Q: What does PBEsol give for La2Au2Ga [P4/mbm]?
A: The elastic tensor component C33 is 109.1 GPa, the elastic tensor component C44 is 33.11 GPa, the νH is 0.363, the aggregate compressional wave velocity VP is 3.271 km/s, the vt (polycrystal) is 1.516 km/s and the elastic-constant Debye temperature TD is 174.4 K.